DFT results

Task: estimate the optB88-vdW//r²SCAN+rVV10 result for the reaction Mo(CO)6 → Mo(CO)5* + CO* at a full inhibitor layer of N,N-dimethylaniline (bound by PhNMe2 → C8H10N* + ½ H2; 2.0 per nm²) on clean tungsten (110) surface (cell footprint 1.48 nm²) (remark: not checked against measurements).
Answer: transition-state level, with the zero of energy at the separated reactants -0.09 eV, activation barrier from the adsorbed state 0.52 eV, inhibitor-induced shift in transition-state energy (inhibited minus uninhibited surface, each at its best site) 4.42 eV and ΔEr for forming the adsorbed products from the non-interacting reactants -1.99 eV

Task: estimate the optB88-vdW//r²SCAN+rVV10 result for the reaction O-H* + Si2Cl6 → O-Si(SiCl3)Cl2* + HCl at a full inhibitor layer of (dimethylamino)trimethylsilane (bound by SiMe3(NMe2) + H* → SiC3H9* + C2H7N; 2.8 per nm²) on amorphous SiO₂ with 4.1 OH/nm² (cell footprint 1.45 nm²) (remark: not checked against measurements; one patch of a glass that a learned potential made; the slab has a lower form).
Answer: transition-state level, with the zero of energy at the separated reactants 1.78 eV, activation barrier from the adsorbed state 2.51 eV, inhibitor-induced shift in transition-state energy (inhibited minus uninhibited surface, each at its best site) 1.91 eV, ΔEr for forming the adsorbed products from the non-interacting reactants 0.49 eV and reaction energy from the separated reactants to the separated products 0.77 eV

Q: What does optB88-vdW//r²SCAN+rVV10 give for the reaction Hf(NMe2)4 → Hf(NMe2)3* + NMe2* (Hf(NMe2)4 = tetrakis(dimethylamido)hafnium) at a full inhibitor layer of aniline (bound by aniline → C6H6N* + H*; 4.5 per nm²), less one molecule per cell, on bare C54-TiSi₂(001) slab (cell footprint 1.57 nm²) (remark: not checked against measurements; other bonds change too; the slab has a lower form)?
A: The transition-state level, with the zero of energy at the separated reactants is 0.59 eV, the activation barrier from the adsorbed state is 1.79 eV, the inhibitor-induced shift in transition-state energy (inhibited minus uninhibited surface, each at its best site) is 3.29 eV and the ΔEr for forming the adsorbed products from the non-interacting reactants is -0.24 eV.

Q: What does r²SCAN+rVV10 give for the reaction [C2H5O]* + Hf(NMe2)4 → NMe2* + [C2H5O]Hf(NMe2)3 (Hf(NMe2)4 = tetrakis(dimethylamido)hafnium) at a full inhibitor layer of ethanol (bound by EtOH → C2H5O* + ½ H2; 5.7 per nm²), less one molecule per cell, on bare Ru(0001) (1.57 nm² cell) (remark: not checked against measurements; from a constrained structure, not a true saddle; the top may be a constrained point on the way into the layer)?
A: The transition-state level, with the zero of energy at the separated reactants is 0.77 eV.

Q: What does r²SCAN+rVV10 give for the reaction O-H* + HfCp(NMe2)3 → O-Hf(NMe2)3* + CpH (HfCp(NMe2)3 = (cyclopentadienyl)tris(dimethylamido)hafnium) on hydroxylated m-ZrO₂(1̄11) with 4.5 bridging OH/nm² (cell footprint 1.33 nm²) (remark: this method missed its lab check on barriers; other bonds change too)?
A: The transition-state level, with the zero of energy at the separated reactants is -0.72 eV.

Q: What does rev-vdW-DF2//r²SCAN+rVV10 give for the reaction [C8H20NSi]* + HfCl4 → Cl* + [C8H20NSi]HfCl3* at a full inhibitor layer of butyl(dimethylamino)dimethylsilane (bound by SiMe2(nBu)(NMe2) → SiC8H20N* + ½ H2; 1.3 per nm²) on clean copper (111) surface (cell footprint 1.48 nm²) (remark: not checked against measurements)?
A: The transition-state level, with the zero of energy at the separated reactants is 0.64 eV, the activation barrier from the adsorbed state is 1.14 eV and the ΔEr for forming the adsorbed products from the non-interacting reactants is 0.40 eV.

Q: What does HSE06-D3(BJ)//r²SCAN+rVV10 give for the reaction O-H* + WCl5 → O-WCl4* + HCl at a full inhibitor layer of (dimethylamino)trimethylsilane (bound by SiMe3(NMe2) + H* → SiC3H9* + C2H7N; 2.7 per nm²), less one molecule per cell, on amorphous Al2O3 with 7.2 OH per nm² (1.11 nm² cell) (remark: not checked against measurements; an unconfirmed saddle; one patch of a glass that a learned potential made; the slab has a lower form)?
A: The transition-state level, with the zero of energy at the separated reactants is -1.53 eV, the activation barrier from the adsorbed state is 0.24 eV and the inhibitor-induced shift in transition-state energy (inhibited minus uninhibited surface, each at its best site) is 0.01 eV.

Task: estimate the optB88-vdW//r²SCAN+rVV10 result for the reaction O-H* + HfCp(NMe2)3 → O-Hf(C5H5)(NMe2)2* + HNMe2 (HfCp(NMe2)3 = (cyclopentadienyl)tris(dimethylamido)hafnium) at a full inhibitor layer of butyltrihydroxysilane (bound by Si(nBu)(OH)3 + OH* → SiC4H11O3* + H2O; 4.2 per nm²), less one molecule per cell, on amorphous HfO2 with 6.7 OH per nm² (1.19 nm² cell) (remark: not checked against measurements; a lower path may exist; from a constrained structure, not a true saddle; one patch of a glass that a learned potential made; the reference layer relaxed to a lower form).
Answer: transition-state level, with the zero of energy at the separated reactants 3.36 eV, activation barrier from the adsorbed state 4.51 eV and inhibitor-induced shift in transition-state energy (inhibited minus uninhibited surface, each at its best site) 5.10 eV

Q: What does rev-vdW-DF2//r²SCAN+rVV10 give for the reaction RuCp2 → C10H9Ru* + H* (by C-H scission, with the H going to the surface's N; RuCp2 = bis(cyclopentadienyl)ruthenium) at a full inhibitor layer of ethanol (bound by EtOH → C2H5O* + ½ H2; 6.7 per nm²), less one molecule per cell, on bare TiN(100) (1.78 nm² cell) (remark: not checked against measurements; a lower path may exist)?
A: The transition-state level, with the zero of energy at the separated reactants is 1.94 eV and the inhibitor-induced shift in transition-state energy (inhibited minus uninhibited surface, each at its best site) is 1.52 eV.

Q: What does rev-vdW-DF2//r²SCAN+rVV10 give for the reaction [C2H3O2]* + MoF6 → F* + [C2H3O2]MoF5 at a full inhibitor layer of acetic acid (bound by AcOH + NH2* → C2H3O2* + NH3; 4.3 per nm²) on amorphous Si₃N₄ with surface densities of 4.3 NH₂ and 4.3 NH per nm² (cell footprint 1.16 nm²) (remark: not checked against measurements; from a constrained structure, not a true saddle; its edge-sharing tetrahedra may be unusually reactive; one patch of a glass that a learned potential made; the slab has a lower form)?
A: The transition-state level, with the zero of energy at the separated reactants is 0.77 eV and the activation barrier from the adsorbed state is 1.22 eV.

Task: estimate the rev-vdW-DF2//r²SCAN+rVV10 result for the reaction [C2H3O2]H* + HfCl4 → [C2H3O2]HfCl3* + HCl at a full inhibitor layer of acetic acid (bound by AcOH + OH* → C2H3O2* + H2O; 3.9 per nm²) on amorphous Ta2O5 with 4.7 OH per nm² (1.27 nm² cell) (remark: not checked against measurements; an unconfirmed saddle; one patch of a glass that a learned potential made; the slab has a lower form).
Answer: transition-state level, with the zero of energy at the separated reactants -0.26 eV and activation barrier from the adsorbed state 1.27 eV

Task: estimate the rev-vdW-DF2 on r²SCAN+rVV10 geometries result for the reaction Si-O + H2O → Si-OH + H-O of one molecule with one Si-O bond in Si₄O₅N₂ (amorphous) (one site picked for a low-lying TS, d(Si–O) = 1.64 Å, ∠Si–O–Si = 94°, attacked Si bound to 3 O + 1 N, leaving O to 2 Si) (remark: barely checked against measurements; a learned potential made the glass; probably about 0.2 eV too low, to judge by coupled cluster on molecules).
Answer: saddle-point energy (isolated molecule + pristine glass taken as zero) 0.19 eV and activation energy relative to the molecule's lowest-energy state next to the bond 0.70 eV

Task: estimate the r²SCAN+rVV10 result for the reaction O-H* + Hf(OiPr)4 → O-Hf(OiPr)3* + iPrOH (Hf(OiPr)4 = tetraisopropoxohafnium) on native oxide of Co metal (wurtzite CoO(0001) model, 5.7 bridging OH groups per nm²) (cell footprint 1.40 nm²) (remark: this method missed its lab check on barriers).
Answer: transition-state level, with the zero of energy at the separated reactants -2.53 eV

Q: What does rev-vdW-DF2//r²SCAN+rVV10 give for the reaction [C4H9S]* + Ru(tmm)(CO)3 → [C4H9S]Ru(tmm)(CO)2* + CO (Ru(tmm)(CO)3 = tricarbonyl(trimethylenemethane)ruthenium) at a full inhibitor layer of butanethiol (bound by BuSH + OH* → C4H9S* + H2O; 5.6 per nm²) on Cu₂O(100) with 5.6 bridging OH/nm² (model of native copper oxide) (cell footprint 1.43 nm²) (remark: not checked against measurements; from a constrained structure, not a true saddle)?
A: The transition-state level, with the zero of energy at the separated reactants is 6.19 eV and the activation barrier from the adsorbed state is 6.51 eV.

Q: What does rev-vdW-DF2 on r²SCAN+rVV10 geometries give for the reaction Si-C + NH3 → Si-NH2 + H-C of one molecule with one Si-C bond in amorphous SiBCN with 8 at.% H (Si₂₈B₂₄N₅₄C₈H₁₀ model) (attack on Si bonded to 3 N and 1 C, cleaving one typical 1.82 Å bond to C that carries 2 B and 2 Si, at 104°, 111° and 119° to that bond) (remark: barely checked against measurements; the glass is a bond-switching model; other bonds change too; this glass's gap and easiest reactions may be those of defects; probably about 0.2 eV too low, to judge by coupled cluster on molecules)?
A: The saddle-point energy (isolated molecule + pristine glass taken as zero) is 8.64 eV and the activation energy relative to the molecule's lowest-energy state next to the bond is 0.63 eV.

Q: What does r²SCAN+rVV10 give for the reaction Si-O + HF → Si-F + H-O of one molecule with one Si-O bond in amorphous SiO_x (x = 1.5) in a supercell of composition Si₄₄O₆₆ (at one 1.65 Å bond picked for a low product, with the attacked Si bonded to 2 O and 2 Si, and the leaving O to 2 Si at an angle of 153° to the bond) (remark: barely checked against measurements; the glass is a bond-switching model; probably about 0.2 eV too low, to judge by coupled cluster on molecules)?
A: The saddle-point energy (isolated molecule + pristine glass taken as zero) is 0.46 eV and the activation energy relative to the molecule's lowest-energy state next to the bond is 0.89 eV.

Q: What does r²SCAN on r²SCAN+rVV10 geometries give for the reaction Si-C + H2O → Si-OH + H-C of one molecule with one Si-C bond in amorphous Si₃₆N₂₂C₂₈H₅₄ (SiCN:H, [H] = 39 at.%) (one bond chosen for a low TS, 1.92 Å long, coordination 2 N + 2 C at the attacked Si and 1 H + 3 Si at the leaving C, angles to the bond at that C 93°, 102°, 146°) (remark: barely checked against measurements; the glass is a bond-switching model; probably about 0.2 eV too low, to judge by coupled cluster on molecules)?
A: The saddle-point energy (isolated molecule + pristine glass taken as zero) is 0.69 eV and the activation energy relative to the molecule's lowest-energy state next to the bond is 0.96 eV.

Task: estimate the r²SCAN on r²SCAN+rVV10 geometries result for the reaction As-Se + H2O → As-OH + H-Se of one molecule with one As-Se bond in As₂Se₃ (amorphous) (mean value for 3 representative bonds) (remark: barely checked against measurements; a learned potential made the glass; probably about 0.2 eV too low, to judge by coupled cluster on molecules; at some sites the attacked bond doesn't fully break).
Answer: saddle-point energy (isolated molecule + pristine glass taken as zero) 1.46 eV and activation energy relative to the molecule's lowest-energy state next to the bond 1.52 eV

Task: estimate the rev-vdW-DF2//r²SCAN+rVV10 result for the reaction [C5H7O2]* + Ru(tmm)(CO)3 → [C5H7O2]Ru(tmm)(CO)2* + CO (Ru(tmm)(CO)3 = tricarbonyl(trimethylenemethane)ruthenium) at a full inhibitor layer of acetylacetone (enol) (bound by Hacac + OH* → C5H7O2* + H2O; 2.0 per nm²) on amorphous TiO₂ with 4.1 OH/nm² (cell footprint 1.46 nm²) (remark: not checked against measurements; one patch of a glass that a learned potential made).
Answer: transition-state level, with the zero of energy at the separated reactants 1.17 eV, activation barrier from the adsorbed state 1.86 eV, ΔEr for forming the adsorbed products from the non-interacting reactants 1.04 eV and reaction energy from the separated reactants to the separated products 1.17 eV

Task: estimate the optB88-vdW//r²SCAN+rVV10 result for the reaction MoO2Br2 → MoO2Br* + Br* at a full inhibitor layer of bis(dimethylamino)dimethylsilane (bound by SiMe2(NMe2)2 → SiC6H17N2* + ½ H2; 2.0 per nm²), less one molecule per cell, on bare Mo(110) (1.54 nm² cell) (remark: not checked against measurements; an unconfirmed saddle).
Answer: transition-state level, with the zero of energy at the separated reactants -5.12 eV and activation barrier from the adsorbed state 0.43 eV